First-principles data

LaNiAs2 (P4/nmm)
functional: DFT (r2SCAN)
a: 4.014 angstrom
unit-cell parameter c: 10.16 angstrom
density ρ: 7.051 g/cm³
mean nearest-neighbor separation: 2.680 angstrom
minimum distance between any two atoms: 2.363 angstrom